With r²SCAN+D4, we obtain for BI3 in P63/mmc a heat of formation of 0.0 eV per atom. Experiment gives BI3 (P63/m) a formation enthalpy of -11.3 kcal/mol, or -0.123 eV/atom (hydrolysis solution calorimetry).
Calculations on Tl2CdAs2Te5 in R3m with r²SCANh yield a heat of formation of -0.2 eV per atom.
Calculations on ordered InOI0.5Cl0.5 in Pmm2 with r²SCAN+rVV10 yield a heat of formation of -1.5 eV per atom.
With r²SCAN, we obtain for Co3 Ge4 in I4_122 a heat of formation of 0.0 eV per atom.
With r²SCAN+U, we obtain for KCrO2 in R-3m a heat of formation of -2.1 eV per atom.
With r²SCAN, we obtain for CaPa2N4 in Cmcm a heat of formation of -1.7 eV per atom.
Calculations on Y2Tl3O2 in P4/mmm with r²SCAN+rVV10 yield a heat of formation of -1.9 eV per atom.
Calculations on Hg1 Zn2 in P6/mmm with r²SCAN+rVV10 yield a heat of formation of 0.2 eV per atom.